Computed values

Crystal & Symmetry & System & Method & Remark & Result \\
\hline
MnO6RuSr2 & P4/mcc, No. 124 & - & PBEsol & doubtful & volume 11.3 Å³/atom \\
Sb4Se3 & R-3m, No. 166 & +1.5% (0001) biaxial strain & rev-vdW-DF2 & - & energy relative to the unstrained cell 2.786 meV/atom; mean in-plane stress, positive in tension 1.079 GPa \\